{"formula": "BeO", "sg": "P4_2/mnm", "case": "+2% [110] uniaxial strain", "xc": "DFT-r2SCAN", "lowest optical phonon at the zone centre (negative if imaginary) [cm⁻¹]": 192.5}